Calculated properties

PBEsol gives Au6InAl (P4/mmm) a density of states within about 0.2 eV of the Fermi energy of 0.321 states/eV per atom.